DFT results

## reaction Mo((CH3)3CN)2(N(CH3)2)2* → Mo((CH3)3CN)2(CH3NCH2)(N(CH3)2)* + H* on Mo(110) precovered with 4.6 CN per nm², simulation cell of 1.75 nm² in the surface plane
rev-vdW-DF2 results
remark: this method missed its lab check on clean surfaces' barriers; the surface itself rearranges; the layer rearranges into a higher form than its reference, and a lower one may exist
energy barrier for the surface reaction from the adsorbed initial state: 0.56 eV
transition-state energy relative to the gas-phase reactant: -1.68 eV

## cleavage of the Al–CH3CH(CH2)CH3 bond in adsorbed Al(CH3CH(CH2)CH3)Cl2, yielding AlCl2* + CH3CH(CH2)CH3*, on Al/Ru-terminated RuAl(110)
RPBE//rev-vdW-DF2 results
energy barrier for the surface reaction from the adsorbed initial state: 0.45 eV
transition-state energy relative to the gas-phase reactant: -0.52 eV

## the reaction CH3CHCH* → CH2CHCH* + H* on Ir(100)
r2SCAN+rVV10//rev-vdW-DF2 results
remark: the same calculation in rev-vdW-DF2 missed its lab check
energy barrier for the surface reaction from the adsorbed initial state: 0.43 eV

## reaction Ru(cymene)(tmm)* → Ru(cyclo[C(CH(CH3)2)CHCHC(CH2)CHCH])(tmm)* + H* on Ru(0001) precovered with 7.5 NH per nm², 1.59 nm² cell, cymene: p-cymene, tmm: trimethylenemethane
rev-vdW-DF2 results
remark: this method missed its lab check on clean surfaces' barriers; the layer has a lower arrangement that the search missed
energy barrier for the surface reaction from the adsorbed initial state: 0.74 eV

## the reaction Al(iPr-amd)(C2H5)* → Al(C2H5)* + iPr-amd* on Al-terminated NiAl(100), iPr-amd: N,N'-diisopropylacetamidinate
rev-vdW-DF2 results
remark: this method missed its lab check; DFT didn't follow the whole path
energy barrier for the surface reaction from the adsorbed initial state: 0.92 eV

## loss of the CF3C(O)CC(CF3)O ligand from adsorbed Rh(CF3C(O)CC(CF3)O)(CO)2, giving Rh(CO)2* + CF3C(O)CC(CF3)O*, on Rh(100)
r2SCAN+rVV10//rev-vdW-DF2 results
remark: the same calculation in rev-vdW-DF2 missed its lab check; only an estimate, as no saddle converged
energy barrier for the surface reaction from the adsorbed initial state: 0.50 eV

## MoO2Br2* → MoO2Br* + Br* step on Si-terminated t-MoSi2(112) at a CH3 precoverage of 6.5 nm⁻², simulation cell of 1.24 nm² in the surface plane
optB88-vdW//rev-vdW-DF2 results
remark: the same calculation in rev-vdW-DF2 missed its lab check on clean surfaces' barriers; the surface itself rearranges; the layer rearranges into a higher form than its reference, and a lower one may exist; it may split as it lands; the layer has a lower arrangement that the search missed; the saddle has no imaginary mode on a rigid slab; may include a further rebuilding of the surface
energy barrier for the surface reaction from the adsorbed initial state: 0.38 eV

## reaction Hf(N(CH3)2)CpN* → HfCpN* + N(CH3)2* on Hf/N-terminated HfN(100)
optB88-vdW//rev-vdW-DF2 results
remark: the same calculation in rev-vdW-DF2 missed its lab check
energy barrier for the surface reaction from the adsorbed initial state: 1.37 eV